First-principles data

MoSeS (space group P63mc) | HSE06+D3 | volume 18 Å³ per atom
CaAs₂O₆ (space group No. 162) | r2SCAN | volume 12 Å³ per atom
LiLaW₂O₈ (lithium lanthanum double tungstate) (space group No. 1) | r2SCAN | volume 14 Å³ per atom
Pb₂SnGeS₄ (space group No. 8) | r2SCAN | volume 25 Å³ per atom